Computed values

cubic BaSe (100)/rhombohedral YOF (0001) interface by r2SCAN+rVV10 -> ideal work of separation (W_sep) 0.36 J/m², shortest film–substrate distance 2.77 Å, interface dipole -0.07 eV